DFT results

RPBE predicts that Ge1 Sc2 Se1 Te3 (space group Imm2, #44) (-0.75% biaxial strain in the (100) plane) has a calculated energy gap of 0.17 eV.
PBEsol predicts that monoclinic caesium dihydrogen phosphate (space group P21/m, #11) (remark: doubtful) has a hole effective mass m_h* harmonically averaged over directions of 5.396 m_0.
PBEsol predicts that Ca1 Li1 P1 (space group P-62m, #189) has a hole effective mass m_h* harmonically averaged over directions of 0.314 m_0, a modulus of rigidity (Hill average) of 43.44 GPa, a VRH Young's modulus of 102.4 GPa, a C11 of 97.06 GPa and a C12 of 23.59 GPa.
PET-OMAD-S (machine-learned potential) gives C3 Ge1 Pb4 (space group P-4m2, #115) (-3% biaxial strain in the (001) plane) a V/N of 20.7 Å³/atom.
PBEsol predicts that defect chalcopyrite CdAl2S4 (space group I-4) (at 2 GPa) (remark: doubtful) has a hole effective mass m_h* harmonically averaged over directions of 0.572 m_0.
WC gives Ge1 In2 O7 Si1 (space group Cm, #8) (remark: doubtful) a hole effective mass m_h* harmonically averaged over directions of 1.663 m_0.
PET-MAD-S 1.6 (machine-learned potential) gives Al1 Ga2 P3 (space group I-4m2, #119) (-0.8% biaxial strain in the (001) plane) a lowest Γ-point phonon frequency excluding acoustic modes (imaginary reported as negative) of 98.83 cm^-1.
LDA predicts that Al4 Cu1 Zr1 (space group Cmme, #67) has an electronic density of states near the Fermi level (within about 0.4 eV) of 0.546 states/eV per atom.
PBE gives wurtzite zinc monoxide (space group P63mc, #186) (+1% uniaxial strain along [0001], other dimensions held) an E_strain of 0.659 meV atom⁻¹ and a σ (uniaxial, tension positive) of 1.985 GPa.
HSE06@PBE predicts that In2 O7 Sn2 (space group Fd-3m, #227) (at 6 GPa) has a calculated energy gap of 2.19 eV.
rev-vdW-DF2 predicts that SnBr4 (tetrabromostannane) (space group P21/c, #14) has a calculated energy gap of 2.18 eV.
PBEsol gives Ge2 Pd6 Si1 (space group P-6, #174) (+1.5% shear strain between [0001] and [11-20]) a calculated energy gap of 0.00 eV.